Calculated properties

crystal	space group	theory	cell volume per atom [Å3/atom]
LiTlI₄O₁₂	P-1	r²SCAN+rVV10	15.1
PuAgKSeS₂	P2₁/m	r²SCAN+rVV10	26.0
AgMg₅La₆	Cmmm	r2SCAN	30.8
Mg3RhIn3Ge2	P-62m	r2SCAN	20.2
SrScP₂O₈	C2/m	r2SCAN	13.8
YMgAl4	P-3m1	r2SCAN	19.2
Mo₃W₂Ta₃	Immm	r2SCAN	16.4
NpYTl₂Cl₈	P2/m	r²SCAN+rVV10	32.0
HfNbO4	P21/c	r2SCAN	12.3
Al₂ZrSc₅	Pbam	r2SCAN	21.6
Sr9As4S15	R3m	r²SCAN+rVV10	25.6
Sr2Rh	Pnma	r2SCAN	30.1
GaCaRbTe₃	Cmcm	r²SCAN+rVV10	35.3
Ta₄SrS₈	C2/m	r2SCAN	22.9
Sn₄CuRh₂	R-3m	r2SCAN	20.0
Pt₃La₆Ge	P2₁/m	r2SCAN	30.6